crystal  symmetry  system  theory  remark  result
S₄TaTl₃  No. 217  -  r²SCAN+rVV10  -  electron effective mass 1.10 m_e
BaInLiSb₂  No. 119  -  r²SCAN+rVV10  -  electron mass (in the ab plane) 0.35 m_e; electron mass (along c) 0.17 m_e
RbAuF4  I4/mcm  -  r2SCAN  -  bulk modulus 23 GPa
Cr₃GaN  No. 11  -  r2SCAN  -  volume 12.2 Å³/atom
F₆K₄Zn  No. 167  -  r2SCAN  -  volume 16.4 Å³/atom
NiO₆PtTe  No. 102  -  r²SCAN+U  -  mean spins with what they induce (Ni) 2 μB
AlInLa  No. 71  -  r2SCAN  -  formation energy -0.59 eV/atom
B₂FeRh₃Ru₂Ti₂  No. 55  99Ru Mössbauer spectrum  r2SCAN  -  isomer shift against Ru metal (Ru) -0.16 mm/s; quadrupole coupling (Ru) 0.16 mm/s; field gradient Vzz (Ru) 2.07 ×10²¹ V/m²; field gradient's asymmetry (Ru) 0.58
CsKF3  P21/m  -  r2SCAN  -  electron density of states mass 25 m_e; effective density of conduction states at 300 K 3.1e+21 per cm³; distance to the next conduction band of its spin 0.00 eV; hole mass 35 m_e; hole density of states mass 20 m_e; effective density of valence states at 300 K 2.3e+21 per cm³
F₅O₇V₄  No. 1  -  r²SCAN+U  -  mean Bader basin volume (V) 6.6 Å³; mean Bader basin volume (O) 14.2 Å³; mean Bader basin volume (F) 13.5 Å³
IrPtRhTi  No. 47  -  r2SCAN  -  shear modulus 170 GPa; Young's modulus 425 GPa; Poisson ratio 0.25; density 15.6 g/cm³; hydrostatic bulk modulus 281 GPa; universal anisotropy index 0.33
L21 Cu₂InTb  -  -  r2SCAN  metallic, and in good metals electrons carry most of the heat  bulk over shear modulus 2.18; longitudinal sound speed 4.07 km/s; transverse sound speed 2.17 km/s; mean sound speed 2.43 km/s; Debye temperature 276 K; minimum lattice thermal conductivity 0.68 W/(m K)
Pt₉ScTa₂  No. 123  -  r2SCAN  -  permittivity at 633 nm (ε1) 20; permittivity at 633 nm (ε2) 28
Al₂GaSc₉  No. 123  -  r2SCAN  -  field gradient Vzz (Ga) 0.25 ×10²¹ V/m²; field gradient's asymmetry (Ga) 0.00; quadrupole coupling size (Ga) 1.04 MHz; highest NQR line (Ga) 0.518 MHz; field gradient Vzz (Al) -0.05 ×10²¹ V/m²; field gradient's asymmetry (Al) 0.00
Ni15Ti4O24  P-3m1  -  HSE06  -  calculated least direct gap 2.86 eV
La₂NSb  No. 129  -  r²SCAN+rVV10  -  states at Fermi level with spin-orbit coupling 0.06 per eV per atom